Computed values

gamma-InSe (space group R3m, No. 160), Y-for-In substitution (site 1 of 2), 1 out of 14 by MACE-MPA-0+D3(BJ) (machine-learned potential) -> substitution energy E_sub -1.8 eV
monoclinic rubidium potassium thallium bromide Rb2KTlBr4 (space group P2/m, No. 10), Cl-for-Br substitution (next to 2 K, 3 Rb and 1 Tl), 1 out of 16 by DFT-HSE06 -> substitution energy E_sub -0.2 eV
rhombohedral perovskite KNbO3, In-for-Nb substitution, 1 out of 7 by WC (remark: doubtful: it includes the strain energy of another functional's geometry) -> substitution energy E_sub 8.0 eV
monoclinic Hg3Zn3SeTe5 (space group Pm, No. 6), Au-for-Hg substitution (site 3 of 3), 1 out of 6 by DFT (LDA) (remark: doubtful: it includes the strain energy of another functional's geometry) -> substitution energy E_sub 0.6 eV
polar orthorhombic ZrO2, Re-for-Zr substitution, 1 out of 8 by DFT-PBEsol -> substitution energy E_sub 7.9 eV
triclinic hafnium titanium carbide Hf5Ti2C7 (space group P-1, No. 2), Zr-for-Hf substitution (site 3 of 3), 1 out of 10 by MS-PBEl (remark: doubtful: it includes the strain energy of another functional's geometry) -> substitution energy E_sub 0.2 eV
monoclinic W3Mo2S7Se3 (space group Cm, No. 8), P-for-S substitution (site 5 of 7), 1 out of 14 by DFT (LDA) (remark: doubtful: it includes the strain energy of another functional's geometry) -> substitution energy E_sub 2.1 eV
trigonal intermetallic GdIrIn (space group P31m, No. 157), Rh-for-Ir substitution (next to 6 Gd and 3 In), 1 out of 9 by PET-OMat-S (machine-learned potential) -> substitution energy E_sub 0.0 eV
monoclinic HfGe3O8 (space group C2/m, No. 12), Ga-for-Ge substitution (site 2 of 2), 1 out of 9 by r2SCAN+D3(BJ) -> substitution energy E_sub 1.2 eV
Y5Ir2Ga (space group Fmmm), Hg substituting for Ga, 1 in 4 by PET-MAD-S 1.6 (machine-learned potential) -> substitution energy E_sub 0.2 eV
triclinic lead cadmium tin selenide Pb3CdSn2Se6 (space group P1, No. 1), Li-for-Pb substitution (site 1 of 3), 1 out of 6 by rev-vdW-DF2 (remark: doubtful: it includes the strain energy of another functional's geometry) -> substitution energy E_sub -0.5 eV
tetragonal intermetallic TiRh4Zn2Al (space group P4/mmm, No. 123), Hf-for-Ti substitution, 1 out of 4 by DFT-HSE06 -> substitution energy E_sub -0.1 eV